Computed values

| Crystal | Case | Method | Remark | Mean internuclear distance r of the bonds taking part in the stretch [Å] | Bond-parallel Cartesian force constant k∥ between the two bonded atoms [eV/Å²] | Fraction of the band's vibrational character from the assigned motion [%] |
|---|---|---|---|---|---|---|
| Cu(111) (clean) | band of the S-C stretch of CH2 bonded to C and S (mixed with the skeletal bend at CH2 bonded to C and S; one mode per cell) at the reacting site after the step EtSH → SEt* + H* (EtSH dissociates at a bond to H), in-plane cell area of 0.9 nm² | r²SCAN+rVV10 | the product may have lower forms | 1.855 | 8.2 | 56 |